Calculated properties

ScPt2In [Fm-3m] | r²SCAN | density of states within about 0.2 eV of the Fermi energy: 0.425 states/eV per atom | ⟨vF⟩: 8.017 10⁵ m/s
trigonal Mg2SeI2 [P-3m1], 2D sheet, 2-layer slab | r2SCAN+D3(BJ) | cleavage energy Ecl: 0.23 J/m2
Hf4InTe8 [R-3m], neutral Hf vacancy (site 2 of 2), 26-atom cell | r²SCAN | density of states within about 0.4 eV of the Fermi energy: 0.357 states/eV per atom
WCo2Ni, (100) film, about 9 Å thick ({110} on the underlying tetragonal axes), with Pt for the outermost Co | r²SCAN | work function φ: 5.35 eV
CsLi2Sb [Pmmn], (100) surface, 4.8 Å film | r²SCAN | IP: 2.74 eV
trigonal MoN (molybdenum mononitride) [P31c], substitutional hafnium on the molybdenum site (Hf_{Mo}) (site 1 of 2), on 1 of 24 sublattice sites | r²SCAN | lattice parameter a: 5.749 Å | length of lattice vector c: 5.652 Å | relative change in volume per atom: 0.703 %
tetragonal TiRu4Al3 [I4/mmm], neutral titanium vacancy (V_{Ti}), pure-element reservoirs, 32-atom supercell | r²SCAN | formation energy E_f: 5.44 eV
monoclinic Zr3C2O [C2/m] | HSE06 | density of states within about 0.4 eV of the Fermi energy: 0.224 states/eV per atom
SnGe2 [Pmm2] | LDA | density of states within about 0.4 eV of the Fermi energy: 0.072 states/eV per atom
cubic Ta4GaTe4S4 [F-43m] | optB88-vdW | average volume per atom: 25.4 Å3/atom
stannite-type Zn2CuGaS4 | HSE06 | heat of formation: -0.83 eV per atom
orthorhombic La3ScO6 [Amm2], neutral lanthanum vacancy (V_{La}) (site 2 of 2), supercell of 30 atoms | PBEsol (remark: doubtful) | total spin moment per cell: 3 μB
(010)-oriented orthorhombic TiRu6Al5 surface [Cmmm], 6.3 Å thick layer | r²SCAN | density of states within about 0.2 eV of the Fermi energy: 0.825 states/eV per atom
triclinic TaVSn2Se8 [P-1] | HSE06+D3(BJ) | degree of spin polarisation around EF: -7.99 % | maximum site-projected spin moment: 1.881 μB
rhombohedral Au6In5Bi [R32] | HSEsol | average volume per atom: 22.2 Å3/atom
(010)-oriented monoclinic HgZn2Se3 surface [Cc], 12.3 Å thick layer | HSE06 | conduction band minimum below the vacuum level: 4.19 eV